First-principles data

According to MACE-MPA-0 (machine-learned potential), Co3Pt7 (C2/m, No. 12) has a Hill-averaged shear modulus GH of 97.34 GPa, a Young's modulus E in the Hill approximation of 258.6 GPa, a VRH Poisson's ratio of 0.328, a longitudinal wave velocity of the polycrystalline aggregate of 4.637 km/s, an aggregate shear-wave velocity VS of 2.346 km/s and a Debye characteristic temperature from elastic data of 321.2 K.
At the PET-MAD-S 1.6 (machine-learned potential) level, HfCdMg2 (P4/mmm, No. 123) shows a Hill-averaged shear modulus GH of 26.65 GPa, a Young's modulus E in the Hill approximation of 70.55 GPa, a C11 of 80.78 GPa, a C12 of 72.57 GPa, a C13 of 50.46 GPa and a C33 of 92.09 GPa.
According to DFT-PBEsol, SnSiO3 (R3m, No. 160) (remark: doubtful) has a Hill-averaged shear modulus GH of 77.98 GPa, a Young's modulus E in the Hill approximation of 204.4 GPa, a VRH Poisson's ratio of 0.311, a longitudinal wave velocity of the polycrystalline aggregate of 6.611 km/s, an aggregate shear-wave velocity VS of 3.464 km/s and a Debye characteristic temperature from elastic data of 536.2 K.
According to PET-OMat-S (machine-learned potential), EuAu (Cmcm) has a Hill-averaged shear modulus GH of 19.58 GPa, a Young's modulus E in the Hill approximation of 51.07 GPa, a VRH Poisson's ratio of 0.304, a longitudinal wave velocity of the polycrystalline aggregate of 2.589 km/s, an aggregate shear-wave velocity VS of 1.373 km/s and a Debye characteristic temperature from elastic data of 150.6 K.
At the DFT-PBEsol level, Ag3TlGa2S6 (I-4, No. 82) (using the Ag3TlGa2Se6 cell parameters) shows a Hill-averaged shear modulus GH of 20.32 GPa, a Young's modulus E in the Hill approximation of 49.63 GPa, a C11 of 48.24 GPa, a C12 of 19.63 GPa, a C13 of 20.78 GPa and a C33 of 48.02 GPa.
According to PET-OMat-S (machine-learned potential), Ir3Co2 (I4/mmm, No. 139) has a Hill-averaged shear modulus GH of 163.9 GPa, a Young's modulus E in the Hill approximation of 403.1 GPa, a C11 of 494.3 GPa, a C12 of 84.77 GPa, a C13 of 172.5 GPa and a C33 of 389.5 GPa.
According to PET-MAD-S 1.6 (machine-learned potential), Li2CaAg2As2 (R-3m, No. 166) has a Hill-averaged shear modulus GH of 28.13 GPa, a Young's modulus E in the Hill approximation of 71.10 GPa, a C11 of 118.0 GPa, a C12 of 51.47 GPa, a C13 of 11.74 GPa and a C33 of 83.97 GPa.
At the DFT-PBEsol level, LiRhSe2 (P-3m1, No. 164) (under 4 GPa pressure) shows a Hill-averaged shear modulus GH of 43.68 GPa, a Young's modulus E in the Hill approximation of 111.3 GPa, a C11 of 174.6 GPa, a C12 of 74.00 GPa and a C13 of 54.62 GPa.
According to GFN1-xTB (tight binding), 4H-Si has a Hill-averaged shear modulus GH of 45.52 GPa, a Young's modulus E in the Hill approximation of 115.6 GPa, a C11 of 150.2 GPa, a C12 of 55.88 GPa, a C13 of 43.34 GPa and a C33 of 166.4 GPa. Experimentally, Si (Fd-3m) has a shear modulus of 64 GPa (300 K) and a Young's modulus of 170 GPa.
According to DFT-PBEsol, CaPdPO6 (P312, No. 149) (using the BaPdPO6 cell parameters) has a Hill-averaged shear modulus GH of 26.53 GPa, a Young's modulus E in the Hill approximation of 68.63 GPa, a C11 of 195.7 GPa, a C12 of 69.33 GPa, a C13 of -3.24 GPa and a C33 of 72.33 GPa.
At the DFT-PBEsol level, Cs2AgCoCl6 (P-3m1, No. 164) (using the Rb2AgCoCl6 cell parameters) shows a Hill-averaged shear modulus GH of 6.29 GPa, a Young's modulus E in the Hill approximation of 16.40 GPa, a C11 of 37.05 GPa, a C12 of 12.26 GPa and a C13 of 0.04 GPa.
According to rev-vdW-DF2, Sn2PtSe6 (P-3m1, No. 164) has a Hill-averaged shear modulus GH of 19.67 GPa, a Young's modulus E in the Hill approximation of 50.51 GPa, a C11 of 115.7 GPa, a C12 of 39.69 GPa, a C13 of 24.87 GPa and a C33 of 29.40 GPa.
According to DFT-PBEsol, ordered YGa0.5Al0.5N2 (C2/m, No. 12) has a Hill-averaged shear modulus GH of 75.69 GPa, a Young's modulus E in the Hill approximation of 200.8 GPa, a VRH Poisson's ratio of 0.326, a longitudinal wave velocity of the polycrystalline aggregate of 7.025 km/s and an aggregate shear-wave velocity VS of 3.568 km/s.
According to MACE-MPA-0 (machine-learned potential), ZrSn2 (P6422, No. 181) has a Hill-averaged shear modulus GH of 51.44 GPa, a Young's modulus E in the Hill approximation of 129.7 GPa, a C11 of 147.7 GPa, a C12 of 44.19 GPa, a C13 of 55.75 GPa and a C33 of 227.6 GPa.
According to DFT-PBEsol, B3AlN4 (Amm2, No. 38) has a Hill-averaged shear modulus GH of 214.6 GPa, a Young's modulus E in the Hill approximation of 522.3 GPa, a VRH Poisson's ratio of 0.217, a theoretical Vickers hardness (Hv, empirical model) of 32.40 GPa and a longitudinal wave velocity of the polycrystalline aggregate of 13.19 km/s.
According to DFT-r2SCAN, Be4FeGe (F-43m, No. 216) has a Hill-averaged shear modulus GH of 97.85 GPa, a Young's modulus E in the Hill approximation of 243.6 GPa, a C11 of 362.2 GPa, a C12 of 57.39 GPa, a C44 of 72.18 GPa and a longitudinal wave velocity of the polycrystalline aggregate of 7.442 km/s.
According to MACE-MPA-0 (machine-learned potential), CuAgP2O4 (P1, No. 1) has a Hill-averaged shear modulus GH of 17.66 GPa, a Young's modulus E in the Hill approximation of 46.67 GPa, a VRH Poisson's ratio of 0.322, a longitudinal wave velocity of the polycrystalline aggregate of 4.133 km/s, an aggregate shear-wave velocity VS of 2.120 km/s and a Debye characteristic temperature from elastic data of 282.2 K.
At the SOGGA level, CdInAsS (R3m, No. 160) shows a Hill-averaged shear modulus GH of 21.94 GPa, a Young's modulus E in the Hill approximation of 58.59 GPa, a C11 of 95.29 GPa, a C12 of 44.65 GPa, a C13 of 38.16 GPa and a C33 of 99.49 GPa.
According to PET-OMat-S (machine-learned potential), Ba2CdBi2 (Cmc21, No. 36) has a Hill-averaged shear modulus GH of 13.40 GPa, a Young's modulus E in the Hill approximation of 34.07 GPa, a VRH Poisson's ratio of 0.271, a longitudinal wave velocity of the polycrystalline aggregate of 2.570 km/s, an aggregate shear-wave velocity VS of 1.440 km/s and a Debye characteristic temperature from elastic data of 137.9 K.
At the rVV10 level, TiSnPt2S8 (P2/m) shows a Hill-averaged shear modulus GH of 27.32 GPa, a Young's modulus E in the Hill approximation of 68.93 GPa and a VRH Poisson's ratio of 0.261.
At the SevenNet-0 (machine-learned potential) level, NbMoIr2Co4 (Amm2, No. 38) shows a Hill-averaged shear modulus GH of 49.67 GPa, a Young's modulus E in the Hill approximation of 138.7 GPa, a VRH Poisson's ratio of 0.397, a longitudinal wave velocity of the polycrystalline aggregate of 4.748 km/s, an aggregate shear-wave velocity VS of 1.966 km/s and a Debye characteristic temperature from elastic data of 281.2 K.
At the PET-OMat-S (machine-learned potential) level, Al5WCo4 (P4/mmm, No. 123) shows a Hill-averaged shear modulus GH of 93.79 GPa, a Young's modulus E in the Hill approximation of 240.2 GPa, a C11 of 283.3 GPa, a C12 of 132.9 GPa, a C13 of 145.0 GPa and a C33 of 233.0 GPa.
At the MACE-MPA-0 (machine-learned potential) level, Ca2HfBiO6 (R3, No. 146) shows a Hill-averaged shear modulus GH of 58.34 GPa, a Young's modulus E in the Hill approximation of 151.1 GPa, a C11 of 222.5 GPa, a C12 of 101.8 GPa, a C13 of 81.58 GPa and a C33 of 154.8 GPa.
At the DFT-PBEsol level, Rb6H4ClF (C2/m, No. 12) shows a Hill-averaged shear modulus GH of 9.09 GPa, a Young's modulus E in the Hill approximation of 22.45 GPa, a VRH Poisson's ratio of 0.234, a longitudinal wave velocity of the polycrystalline aggregate of 2.988 km/s and an aggregate shear-wave velocity VS of 1.760 km/s.
At the PET-OMAD-S (machine-learned potential) level, Sn4Si7C (Pm, No. 6) shows a Hill-averaged shear modulus GH of 34.39 GPa, a Young's modulus E in the Hill approximation of 88.98 GPa, a VRH Poisson's ratio of 0.294, a theoretical Vickers hardness (Hv, empirical model) of 5.193 GPa, a longitudinal wave velocity of the polycrystalline aggregate of 5.233 km/s and an aggregate shear-wave velocity VS of 2.828 km/s.
At the DFT-r2SCAN level, K5AuBi2 (R-3m) shows a Hill-averaged shear modulus GH of 5.28 GPa, a Young's modulus E in the Hill approximation of 14.30 GPa, a C11 of 30.83 GPa, a C12 of 13.35 GPa and a C13 of 4.35 GPa.
At the MACE-MPA-0+D3(BJ) (machine-learned potential) level, AlPSSe3 (P1) shows a Hill-averaged shear modulus GH of 14.18 GPa, a Young's modulus E in the Hill approximation of 36.28 GPa, a VRH Poisson's ratio of 0.279, a longitudinal wave velocity of the polycrystalline aggregate of 3.541 km/s, an aggregate shear-wave velocity VS of 1.960 km/s and a Debye characteristic temperature from elastic data of 223.8 K.
According to PET-OMat-S (machine-learned potential), ZrVCu2Ga4 (P4mm, No. 99) has a Hill-averaged shear modulus GH of 52.77 GPa, a Young's modulus E in the Hill approximation of 134.2 GPa, a C11 of 145.8 GPa, a C12 of 77.63 GPa, a C13 of 75.20 GPa and a C33 of 136.1 GPa.
According to PET-OMAD-S (machine-learned potential), LaZnP (P63/mmc, No. 194) has a Hill-averaged shear modulus GH of 56.16 GPa, a Young's modulus E in the Hill approximation of 137.9 GPa, a C11 of 161.7 GPa, a C12 of 46.17 GPa, a C13 of 58.00 GPa and a C33 of 116.9 GPa.
According to rVV10, ZrSn3SSe7 (P3m1, No. 156) has a Hill-averaged shear modulus GH of 18.32 GPa, a Young's modulus E in the Hill approximation of 46.76 GPa, a C11 of 98.58 GPa, a C12 of 27.65 GPa and a C13 of 17.18 GPa.
According to CHGNet 0.3.0 (machine-learned potential), WN (Pnma, No. 62) has a Hill-averaged shear modulus GH of 87.60 GPa, a Young's modulus E in the Hill approximation of 240.8 GPa, a VRH Poisson's ratio of 0.374, a longitudinal wave velocity of the polycrystalline aggregate of 5.250 km/s, an aggregate shear-wave velocity VS of 2.352 km/s and a Debye characteristic temperature from elastic data of 362.2 K. In experiments on WN (phase not stated), the Young's modulus is 390 GPa (single crystal).
According to PET-OMat-S (machine-learned potential), BaCu3InS4 (Ama2, No. 40) has a Hill-averaged shear modulus GH of 18.02 GPa, a Young's modulus E in the Hill approximation of 48.60 GPa, a VRH Poisson's ratio of 0.349, a longitudinal wave velocity of the polycrystalline aggregate of 3.974 km/s, an aggregate shear-wave velocity VS of 1.916 km/s and a Debye characteristic temperature from elastic data of 230.7 K.